compound  functional  remark  activation barrier from reactants adsorbed at infinite separation [eV]
reaction CH$_{2}$CHCH$_{2}$* + O* → CH$_{2}$CHCH* + OH* on the Rh(100) surface  rev-vdW-DF2  this method missed its lab check  1.03
the reaction Al(CH3CH(CH2)CH3)* + H* → Al* + CH3CH(CH3)CH3* on Al-terminated D023-ZrAl3(110)  optB88-vdW//rev-vdW-DF2  the same calculation in rev-vdW-DF2 missed its lab check  1.88
reaction HfCpCl3* + H* → HfCpCl2* + HCl* on Hf/N-terminated HfN(100)  RPBE//rev-vdW-DF2  freeing the products takes more than this barrier; only an estimate, as no saddle converged; a reactant or product has no intact minimum  2.83